| compound | space group | system | functional | mean outward shift of the defect site's first shell of neighbours [Å] | largest shift of a host atom [Å] |
|---|---|---|---|---|---|
| monoclinic Al4As2PSb | Pm, no. 6 | neutral aluminum on the arsenic site (Al_As) (site 1 of 2), 32-atom cell | PBE | 0.038 | 0.395 |